Computed values

* GaAl3N4 [Cm]: DFT-r2SCAN wavenumber of the most intense infrared band 606 cm^-1, intensity of the strongest IR band 2137 km/mol, summed IR intensity ΣI_IR 8121 km/mol, ωLO,max 883 cm^-1
* LaCaAsS [R3m]: r²SCAN+rVV10 and r²SCAN wavenumber of the most intense infrared band 181 cm^-1, intensity of the strongest IR band 1081 km/mol, summed IR intensity ΣI_IR 2053 km/mol, ωLO,max 281 cm^-1
* BaTe₃O₇ [P2₁/c]: DFT-r2SCAN wavenumber of the most intense infrared band 293 cm^-1, intensity of the strongest IR band 682 km/mol, summed IR intensity ΣI_IR 8456 km/mol, ωLO,max 792 cm^-1
* CdC₄N₂H₄Cl₂ [C2/m]: r²SCAN+rVV10 and r²SCAN wavenumber of the most intense infrared band 1439 cm^-1, intensity of the strongest IR band 257 km/mol, summed IR intensity ΣI_IR 1154 km/mol, ωLO,max 3193 cm^-1
* manganese selenite (MnSeO₃) [P2₁/c]: r²SCAN+U and HSE06 wavenumber of the most intense infrared band 658 cm^-1, intensity of the strongest IR band 388 km/mol, summed IR intensity ΣI_IR 2591 km/mol, ωLO,max 890 cm^-1
* CsAsF6 [R-3]: DFT-r2SCAN wavenumber of the most intense infrared band 672 cm^-1, intensity of the strongest IR band 659 km/mol, summed IR intensity ΣI_IR 1443 km/mol, ωLO,max 722 cm^-1
* BiCrO3 [Pnma]: r²SCAN+U and HSE06 wavenumber of the most intense infrared band 404 cm^-1, intensity of the strongest IR band 743 km/mol, summed IR intensity ΣI_IR 5783 km/mol, ωLO,max 652 cm^-1
* CsSbS₆ [P2₁/c]: r²SCAN+rVV10 and r²SCAN wavenumber of the most intense infrared band 273 cm^-1, intensity of the strongest IR band 216 km/mol, summed IR intensity ΣI_IR 1253 km/mol, ωLO,max 487 cm^-1
* β-Al₂Ca₃N₄: DFT-r2SCAN wavenumber of the most intense infrared band 511 cm^-1, intensity of the strongest IR band 1265 km/mol, summed IR intensity ΣI_IR 9467 km/mol, ωLO,max 791 cm^-1
* barium silver titanium sulfide (BaAg₂TiS₄) [I222]: DFT-r2SCAN wavenumber of the most intense infrared band 392 cm^-1, intensity of the strongest IR band 1041 km/mol, summed IR intensity ΣI_IR 3176 km/mol, ωLO,max 440 cm^-1
* tin niobium fluoride (SnNbF₆) [C2/m]: r²SCAN and HSE06 wavenumber of the most intense infrared band 447 cm^-1, intensity of the strongest IR band 1244 km/mol, summed IR intensity ΣI_IR 4556 km/mol, ωLO,max 624 cm^-1
* lanthanum magnesium vanadium nitride (LaMg₂VN₄) [Pmn2₁]: DFT-r2SCAN wavenumber of the most intense infrared band 683 cm^-1, intensity of the strongest IR band 2787 km/mol, summed IR intensity ΣI_IR 10461 km/mol, ωLO,max 849 cm^-1